Calculated properties

Crystal  Space group  Case  Method  Result
C₇NbSi₆  R3m, #160  with the lattice vectors of GeSi₆C₇  GGA-PBE  average nearest-neighbor distance 1.889 Å; Nb-site bond length averaged over the 4 nearest neighbours 2.055 Å
B₅N₈Sb₃  P3m1, #156  with the lattice vectors of Al₃B₅N₈  PBE+D3(BJ)  average nearest-neighbor distance 1.727 Å; average distance from the Sb site to its first coordination shell 2.134 Å
O₇TaY₃  Cmcm, #63  with the lattice vectors of Sc₃TaO₇  GGA-PBEsol  average nearest-neighbor distance 2.035 Å; average distance from the Y site to its first coordination shell 2.237 Å
SSeZr  P2₁/m, #11  with the lattice vectors of SnSSe  PBE+D3(BJ)  average nearest-neighbor distance 2.605 Å; Zr-site bond length averaged over the 6 nearest neighbours 2.637 Å
FeNiPdPt  P4/mmm, #123  ε_biax = +2.4% in the (001) plane, all other strains zero  GGA-PBEsol  average nearest-neighbor distance 2.615 Å; shortest Ni–neighbor distance in the first coordination shell 2.572 Å; largest Ni–ligand distance in the first coordination shell 2.734 Å
ordered Zn₂Sn₀.₅Si₀.₅O₄  I-4, #82  with the lattice vectors of Zn₄GeSiO₈  GGA-PBEsol  average nearest-neighbor distance 1.828 Å; Sn-site bond length averaged over the 4 nearest neighbours 1.935 Å
AlBa₂O₆Ta  P4/mmm, #123  with the lattice vectors of Sr₂AlTaO₆  GGA-PBE  average nearest-neighbor distance 2.113 Å; Ba-site bond length averaged over the 12 nearest neighbours 2.802 Å
rock-salt MgS  Fm-3m, #225  ε_biax = +3% in the (001) plane, all other strains zero  GGA-PBE  average nearest-neighbor distance 2.612 Å; shortest S–neighbor distance in the first coordination shell 2.612 Å; largest S–ligand distance in the first coordination shell 2.690 Å
FeGaO2Cl2  -  sheet, on the lattice of FeAlO2Cl2  GGA-PBEsol  average nearest-neighbor distance 2.043 Å; thickness excluding van der Waals radii 5.221 Å; Ga-site bond length averaged over the 4 nearest neighbours 2.008 Å
ordered Hf₀.₈Ti₀.₂Se₂  -  nanosheet, strained +2% along both in-plane axes  r2SCAN meta-GGA  average nearest-neighbor distance 2.650 Å; thickness excluding van der Waals radii 3.083 Å; shortest Hf–neighbor distance in the first coordination shell 2.658 Å; largest Hf–ligand distance in the first coordination shell 2.696 Å
CoFe₂Ni₄Pt  Pmmm, #47  +1.5% [100]/[010] shear strain  GGA-PBEsol  average nearest-neighbor distance 2.461 Å; shortest Pt–neighbor distance in the first coordination shell 2.510 Å; largest Pt–ligand distance in the first coordination shell 2.583 Å
ordered Al₀.₅In₁.₅O₃  Cm, #8  with the lattice vectors of AlGa₃O₆  GGA-PBEsol  average nearest-neighbor distance 1.932 Å; average distance from the In site to its first coordination shell 2.072 Å
Si₄TaTi₂V  Pmmm, #47  ε_biax = -3.6% in the (001) plane, all other strains zero  GGA-PBE  average nearest-neighbor distance 2.504 Å; shortest Si–neighbor distance in the first coordination shell 2.477 Å; largest Si–ligand distance in the first coordination shell 2.880 Å
Au₅Pt₆Zn  P-6m2, #187  ε_biax = +1.6% in the (10-10) plane, all other strains zero  GGA-PBEsol  average nearest-neighbor distance 2.755 Å; shortest Pt–neighbor distance in the first coordination shell 2.630 Å; largest Pt–ligand distance in the first coordination shell 2.960 Å
AgCu₄Pt  Pm, #6  ε_biax = +1% in the (001) plane, all other strains zero  GGA-PBEsol  average nearest-neighbor distance 2.559 Å; shortest Pt–neighbor distance in the first coordination shell 2.604 Å; largest Pt–ligand distance in the first coordination shell 2.856 Å
InAl2NP2  I-4m2  on the lattice of InAl2NAs2  GGA-PBE  average nearest-neighbor distance 2.281 Å; P-site bond length averaged over the 4 nearest neighbours 2.474 Å
SV  Cmcm, #63  with the lattice vectors of VSe  GGA-PBEsol  average nearest-neighbor distance 2.533 Å; S-site bond length averaged over the 6 nearest neighbours 2.565 Å
AgGaSeTe  -  nanosheet, with the lattice vectors of InGaSeTe  GGA-PBEsol  average nearest-neighbor distance 2.501 Å; thickness excluding van der Waals radii 4.469 Å; Ag-site bond length averaged over the 4 nearest neighbours 2.441 Å
F₂NbSe  P4/mmm, #123  with the lattice vectors of NbSF₂  GGA-PBEsol  average nearest-neighbor distance 2.104 Å; Se-site bond length averaged over the 2 nearest neighbours 2.339 Å
Ag₃In₂Sn₂  C2/m, #12  +0.75% [100]/[010] shear strain  GGA-PBE  average nearest-neighbor distance 2.951 Å; shortest Ag–neighbor distance in the first coordination shell 2.932 Å; largest Ag–ligand distance in the first coordination shell 2.991 Å
GaO₃Sc  R3c, #161  with the lattice vectors of InGaO₃  GGA-PBEsol  average nearest-neighbor distance 1.984 Å; Sc-site bond length averaged over the 6 nearest neighbours 2.135 Å
CuMgP  Pnma, #62  +1.5% [100]/[001] shear strain  r2SCAN meta-GGA  average nearest-neighbor distance 2.455 Å; shortest P–neighbor distance in the first coordination shell 2.385 Å; largest P–ligand distance in the first coordination shell 2.761 Å
BaO₆SnSrZr  F-43m, #216  ε_biax = +1.6% in the (001) plane, all other strains zero  GGA-PBEsol  average nearest-neighbor distance 2.244 Å; shortest O–neighbor distance in the first coordination shell 2.051 Å; largest O–ligand distance in the first coordination shell 2.097 Å
FeO₂Zn  P-6m2, #187  with the lattice vectors of MnZnO₂  GGA-PBEsol  average nearest-neighbor distance 2.050 Å; Fe-site bond length averaged over the 5 nearest neighbours 2.104 Å